AlGa₃N₂P₂ (Cmm2, orthorhombic) by DFT (PBEsol) => E_form -0.38 eV/atom
InZnAuBa (R3m, rhombohedral) by optB88-vdW => E_form -0.46 eV/atom
Bi₂ScSbS₆ (P1, triclinic) by DFT (r2SCAN) => longest S bond length in the first coordination shell 3.274 Å
TiZr₂HfO₈ (Pm, monoclinic), +3% biaxial strain in the (001) plane, other dimensions held by DFT (r2SCAN) (remark: without LO-TO splitting) => highest phonon wavenumber at q = 0 (without LO–TO splitting) 890 cm^-1
In2AlNP2 (I-4m2) by HISS => m_e* 0.17 m0
Hg₅MgSe₄Te₂ (P3m1, trigonal), +2% biaxial strain in the (0001) plane, other dimensions held by DFT (r2SCAN) => strain energy E_s 7.716 meV/atom, mean in-plane normal stress in the tension-positive convention 1.909 GPa
AgK₂F₅ (P4/mmm, tetragonal) by HSE12s (remark: doubtful: it relaxed to a cell whose proportions differ from the given one's by over 8%) => atomic volume 18.8 Å³ per atom
AgAuSr₂ (P4/mmm, tetragonal) by DFT (PBEsol) (remark: without LO-TO splitting) => highest phonon wavenumber at q = 0 (without LO–TO splitting) 134 cm^-1